barium strontium tin oxide (Ba4SrSn5O15) (No. 123), (102) facet, terminated by SnO2 over BaO, SnO2, BaO, SnO2, BaO, SnO2 and BaO, from the bulk band edges by r²SCAN -> ionization potential (IP) 5.55 eV